First-principles data

SCAN+rVV10 predicts that Sc₅BiTe₄ (space group Immm, #71) has a density of states N(E) averaged over approximately EF ± 0.2 eV of 0.646 states/eV per atom.
GGA-PBEsol gives Cu₃Ge (copper germanide) (space group Pm-3m, #221) (+2.25% [001]/[110] shear strain) a density of states N(E) averaged over approximately EF ± 0.2 eV of 0.310 states/eV per atom, a mean Fermi velocity ⟨vF⟩ of 9.797 10⁵ m/s, a strain energy of 1.430 meV per atom and a shearing stress of 1.609 GPa.
mBEEF gives NbGe₂O₆ (space group P-31m, #162) a density of states N(E) averaged over approximately EF ± 0.2 eV of 0.399 states/eV per atom.
r2SCAN meta-GGA predicts that Zn₆Si₂NF (space group Fm-3m, #225) has a density of states N(E) averaged over approximately EF ± 0.2 eV of 0.252 states/eV per atom.
PBEsol+SOC predicts that Ru2PtAl3 (space group P4/mmm) (at 20 GPa) has a density of states N(E) averaged over approximately EF ± 0.2 eV of 0.449 states/eV per atom.
HSE06 hybrid DFT predicts that RuIr₇ (space group Fm-3m, #225) has a density of states N(E) averaged over approximately EF ± 0.2 eV of 0.677 states/eV per atom.
mBEEF predicts that NbMoAl₆ (space group P4/mmm, #123) (under uniaxial strain of -4.5% in the [001] direction) has a density of states N(E) averaged over approximately EF ± 0.2 eV of 0.446 states/eV per atom, a strain energy of 23.90 meV per atom and a tension-positive uniaxial stress of -11.46 GPa.
r2SCAN meta-GGA predicts that RhCoHgAl (space group F-43m) (on the lattice of RhCoZnAl) has a density of states N(E) averaged over approximately EF ± 0.2 eV of 0.403 states/eV per atom, a mean Fermi velocity ⟨vF⟩ of 5.367 10⁵ m/s, a spin polarisation near the Fermi level of -40.58 %, an arithmetic mean of the Voigt and Reuss shear moduli of 72.11 GPa, a Hill Young's modulus EH of 201.9 GPa and a second-order elastic constant C11 of 385.4 GPa.